Calculated properties

According to DFT-LDA, MgHgZnTe$_{3}$ [P3m1, No. 156] has a hole eff. mass (directional harmonic avg.) of 0.106 m₀.
At the DFT (PBEsol) level, In$_{3}$P$_{2}$As [I-4m2, No. 119] (remark: doubtful: the gap is so narrow that the bands may be inverted) shows a hole eff. mass (directional harmonic avg.) of 0.052 m₀.
At the DFT (PBEsol) level, zinc-blende ZnS [F-43m] (+1.5% uniaxial strain along [001]) shows a hole eff. mass (directional harmonic avg.) of 0.372 m₀, a strain energy E$_{s}$ of 0.738 meV/atom and a uniaxial stress (+ tensile, − compressive) of 0.901 GPa. Measurements on unstrained ZnS (zincblende, F-43m) find a hole mass of 0.59 m_e (300 K).
According to r²SCAN+rVV10, HAlO$_{2}$ [Pmn2$_{1}$, No. 31] has a hole eff. mass (directional harmonic avg.) of 1.179 m₀.